Task: estimate the r²SCAN result for CrAsS [P213].
Answer: magnetisation 0.66 T

Task: estimate the r2SCAN+U result for monoclinic Cr2MgGe4O12 [C2].
Answer: magnetisation 0.31 T

Q: What does r²SCAN give for Ce3AlCrS7 [P63]?
A: The magnetisation is 0.30 T and the spin polarisation at Fermi level is 100 %.

Q: What does r²SCAN give for tetragonal Sn3Pd12W [P4/mmm]?
A: The magnetisation is 0.041 T and the spin polarisation at Fermi level is 39 %.

Q: What does r²SCAN give for orthorhombic InZrSc14 [Amm2]?
A: The magnetisation is 0.036 T and the spin polarisation at Fermi level is -6 %.

Task: estimate the r2SCAN+U result for monoclinic PdCu2AgF8 [C2/m].
Answer: magnetisation 0.057 T and spin polarisation at Fermi level 16 %

Q: What does r²SCAN give for cubic V4AgS8 [F-43m]?
A: The magnetisation is 0.26 T and the spin polarisation at Fermi level is 75 %.

Q: What does r2SCAN+rVV10 give for monoclinic PdBa6N2 [C2/m]?
A: The magnetisation is 0.018 T and the spin polarisation at Fermi level is -15 %.